formula	symmetry	case	method	remark	calculated widest band gap in the vicinity of the Fermi level [eV]	calculated energy of the lowest unoccupied state relative to the highest occupied state [eV]	lab value
Ba2ZnO3	C2/c	Pd substituting for Zn, 1 in 4	HSE06	-	2.717	2.717	-
Sr2CeO4	Pbam	lead at the strontium position, 1/8 substitution	HSE06	-	3.578	3.578	-
Al2PAs	C2	neutral Al vacancy (next to 2 As and 2 P), 36-atom cell	r²SCAN	doubtful: the cell, or its vacuum, may be too small for this result	1.123	0.406	-
Si2Te2I	P-1	phosphorus at the silicon position (next to 1 Si and 3 Te), 1/12 substitution	DD-r2SCANH	doubtful	1.262	1.262	-
LiSc2NbO6	R3	tungsten at the niobium position, 1/4 substitution	r2SCAN+D3(BJ)-ATM	-	3.348	0.598	-
Rb2NaScBr6	I4/m	-	HSE06	-	4.683	4.683	-
β-GaS	-	silicon at the gallium position, 1/16 substitution	rVV10	-	0.919	0.000	undoped GaS (P63/mmc): band gap = 2.5 eV
Ac2O3	P-3m1	neutral actinium monovacancy, calculated in a cell of 30 atoms	r²SCAN	-	4.045	0.000	-